DFT results

Sc2InGa4AlAs8 (Pm) was studied in DFT-PBEsol, where its CBM effective mass equals 0.07 m₀. Within GLLB-SC, Bi4SSe5 (Cm) is found to have a CBM effective mass of 0.19 m₀. Within PBEsol+D4, Ba₃SiS₅ (P4̄3m) is found to have a CBM effective mass of 0.65 m₀. Within PBEsol+U, V₂Ca₂O₇ (C2/m) is found to have a CBM effective mass of 1.85 m₀. A sheet of ordered ReSe₀.₅Te₁.₅ (P1̄) (2-layer slab) was studied in rVV10, where its CBM effective mass equals 1.27 m₀. A sheet of AlCdCl₄ (P1̄) (2-layer slab) was studied in rev-vdW-DF2, where its CBM effective mass equals 0.92 m₀. Within HISS, a sheet of SnSSe (C2/c) (2-layer slab) (remark: doubtful) is found to have a CBM effective mass of 0.33 m₀. Within DFT-r2SCAN, InTlF₃ (C2/m) is found to have a CBM effective mass of 0.49 m₀.